Cs2VBr4Cl2 (Fmmm)
functional: r²SCAN+U+rVV10
main component V$_{zz}$ of the EFG tensor at Cs: -2.05 ×10²¹ V/m²
asymmetry parameter of the electric field gradient at Cs: 0.41
Cs quadrupolar coupling constant C$_{Q}$ (absolute value): 0.170 MHz
highest Cs NQR frequency: 0.036 MHz
main component V$_{zz}$ of the EFG tensor at V: 8.68 ×10²¹ V/m²
asymmetry parameter of the electric field gradient at V: 0.17

ZrOsGe (P$\bar{6}$2m, #189)
functional: DFT-r2SCAN
volume: 17 Å^3/atom

CrNiGe (P-62m)
functional: DFT-r2SCAN
largest local spin moment inside an integration sphere: 3.21 Bohr magnetons

TlMgPuBr6 (P-31c)
functional: r²SCAN+rVV10
energy above the convex hull: 58 meV atom⁻¹
E$_{coh}$: 3.47 eV per atom
calculated density: 5.10 g/cm3
ΔE$_{f}$ with SOC: -1.571 eV per atom

AgNbS$_{3}$ (Cmcm, #63)
functional: DFT-r2SCAN
N(E$_{F}$): 0.024 per eV per atom

LiCuMgF$_{6}$ (P4$_{2}$nm, #102)
functional: DFT-r2SCAN
net spin moment: 0.0 μ_B/atom

AcIrSbO (P4/nmm, #129)
functional: DFT-r2SCAN
volume: 21 Å^3/atom

YZrPt (Pnma, #62)
functional: DFT-r2SCAN
Y 4d PDOS per atom integrated over occupied states: 2.0
Y 4d-band center vs. E$_{F}$ (occupied states): -2.01 eV
Zr 4d PDOS per atom integrated over occupied states: 3.1
Zr 4d-band center vs. E$_{F}$ (occupied states): -2.10 eV
Pt 5d PDOS per atom integrated over occupied states: 8.8
Pt 5d-band center vs. E$_{F}$ (occupied states): -3.97 eV

BaLa$_{2}$Ag$_{2}$Sn$_{2}$ (R$\bar{3}$m, #166)
functional: DFT-r2SCAN
imaginary part of the interband dielectric function at 3 eV: 12
imaginary part of the interband dielectric function at 5 eV: 5.8

SrCaHfTiO$_{6}$ (F$\bar{4}$3m, #216)
functional: DFT-r2SCAN
volume: 13 Å^3/atom

Sc3InN2 (P63/mmc)
functional: DFT-r2SCAN
incompressibility: 130 GPa

Li$_{2}$Ag$_{4}$InGa (P4/mmm, #123)
functional: DFT-r2SCAN
spectral width of the hyperbolic regime: 0.00 eV
interband ε$_{2}$ averaged over 800–2500 nm: 19

C$_{8}$H$_{10}$F$_{3}$N$_{3}$O$_{4}$ (P1, #1)
functional: r²SCAN + SOC
valence-band spin splitting Δ$_{v}$: 0.00 meV
conduction-band spin splitting Δ$_{c}$: 0.00 meV

CuAuSe3S (P21/m)
functional: r²SCAN shifted to the HSE06 gap
principal refractive index at 589 nm (39° from a): 3.40
n at 589 nm along the indicatrix axis 38° from the crystallographic c axis: 4.40
n$_{b}$(589 nm): 4.10

C$_{15}$H$_{14}$ClN (Cc, #9)
functional: r²SCAN+rVV10
energy above the convex hull: 204 meV atom⁻¹
E$_{coh}$: 5.02 eV per atom
calculated density: 1.33 g/cm3

CuAuSn2Se4 (Fmm2)
functional: r²SCAN+rVV10
spectral position of the reflectivity minimum: 430 nm
reflectivity at the dip: 34 %

Ag$_{3}$RuO$_{4}$ (P4$_{1}$22, #91)
functional: DFT-r2SCAN
electron density-of-states effective mass: 1.5 m₀
effective conduction band density of states (300 K): 4.7e+19 per cm³
gap to the next-higher conduction band in the same spin channel: 0.04 eV
hole effective mass: 7.3 m₀
m$_{h}$* (DOS): 11 m₀
N$_{V}$ (300 K): 8.7e+20 per cm³

Rb$_{3}$Sm$_{2}$TbTe$_{6}$ (C2/m, #12)
functional: r²SCAN+rVV10 shifted to the HSE06 gap
refractive index at 589 nm normal to the ab plane: 2.59
n$_{b}$(589 nm): 2.89
index of refraction along a at a wavelength of 589 nm: 2.89

Ag$_{4}$BeF$_{6}$ (Cc, #9)
functional: DFT-r2SCAN
Ag 4d PDOS per atom integrated over occupied states: 9.9
normalized first moment of the occupied Ag 4d projected density of states about the VBM: -1.45 eV
F 2p PDOS per atom integrated over occupied states: 5.7
normalized first moment of the occupied F 2p projected density of states about the VBM: -4.12 eV

Ti$_{2}$Ta$_{2}$Nb$_{3}$ (C2/m, #12)
functional: DFT-r2SCAN
minimum Nb–Nb interatomic distance: 2.67 Å
nearest-neighbour bond length d(Ta–Nb): 2.77 Å
nearest-neighbour bond length d(Ti–Nb): 2.83 Å

C5H6MnN2O6 (P21/c)
functional: r²SCAN+U+rVV10
largest local spin moment inside an integration sphere: 4.24 Bohr magnetons
ΔE (lowest non-altermagnetic order minus lowest altermagnetic order): -0.1 meV per magnetic atom

Pa$_{2}$GeSbH$_{2}$ (P$\bar{3}$m1, #164)
functional: DFT-r2SCAN
heat of formation: -0.6 eV per atom

Ba$_{2}$NiF$_{6}$ (Cmce, #64)
functional: DFT-HSE06
calculated E$_{gap}$: 4.7 eV

Sc10B2Br15 (P-1)
functional: DFT-r2SCAN
volume: 25 Å^3/atom

KTlHgSe2 (Pccm)
functional: r²SCAN+rVV10
K 3p PDOS per atom integrated over occupied states: 6.0
normalized first moment of the occupied K 3p projected density of states about the VBM: -13.79 eV
Tl 6s PDOS per atom integrated over occupied states: 2.0
normalized first moment of the occupied Tl 6s projected density of states about the VBM: -4.54 eV
Tl 6p PDOS per atom integrated over occupied states: 1.0
Hg 5d PDOS per atom integrated over occupied states: 9.9

NaYbSiO4 (Pnma)
functional: DFT-r2SCAN
K/μ: 2.11
longitudinal wave velocity: 5.76 km s⁻¹
S-wave velocity V$_{S}$: 3.11 km s⁻¹
average sound velocity: 3.47 km s⁻¹
Debye temperature T$_{D}$: 443 K
minimum lattice thermal conductivity κ$_{min}$: 1.2 W/m-K

hafnium digermanide (P6$_{2}$22, #180)
functional: DFT-r2SCAN
spectral position of the reflectivity minimum: 720 nm
reflectivity at the dip: 58 %

C$_{2}$H$_{6}$ClN$_{5}$O$_{4}$ (P$\bar{1}$, #2)
functional: r²SCAN+rVV10
average Bader charge of C: 1.73 e
average Bader charge of H: 0.51 e
average Bader charge of O: -1.06 e
average Bader charge of N: -1.12 e
average Bader charge of Cl: 3.33 e

Sr$_{3}$B$_{6}$O$_{11}$(OH)$_{2}$ (P$\bar{1}$, #2)
functional: r²SCAN shifted to the HSE06 gap
photon energy at which the direct absorption coefficient reaches 1 μm⁻¹: 7.45 eV
calculated optical absorption onset relative to E$_{g}$: 0.52 eV
photon energy at which the direct absorption coefficient reaches 10 μm⁻¹: 8.37 eV
α$_{direct}$ at λ = 589 nm: 0.00 per μm
ideal solar cell efficiency η (thickness L = 0.5 μm, direct absorption): 0.0 %

Cs$_{2}$HgSeBr$_{6}$ (I4/mmm, #139)
functional: r²SCAN+rVV10 shifted to the HSE06 gap
n(E ⊥ c) at 589 nm: 2.82
n$_{c}$(589 nm): 3.78

CsGdCr$_{2}$O$_{8}$ (P$\bar{3}$m1, #164)
functional: DFT-r2SCAN
electron density-of-states effective mass: 3.1 m₀
effective conduction band density of states (300 K): 1.4e+20 per cm³
gap to the next-higher conduction band in the same spin channel: 0.00 eV
hole effective mass: 5.7 m₀
m$_{h}$* (DOS): 7.1 m₀
N$_{V}$ (300 K): 4.7e+20 per cm³

Ti$_{4}$Cu$_{3}$Au (P4mm, #99)
functional: DFT-r2SCAN
nearest-neighbour bond length d(Ti–Cu): 2.62 Å
minimum Cu–Cu interatomic distance: 2.63 Å
nearest-neighbour bond length d(Cu–Au): 2.64 Å
nearest-neighbour bond length d(Ti–Au): 2.68 Å